crystal, symmetry, theory, bulk modulus [GPa]
La₃NPSb, No. 11, SevenNet-l3i5 (machine-learned potential), 52
Cu₃Ca₂O₅, No. 65, GGA-PBEsol, 125
InCaGe, No. 194, SevenNet-l3i5 (machine-learned potential), 42
ZnBaSe₂, No. 84, r²SCAN, 26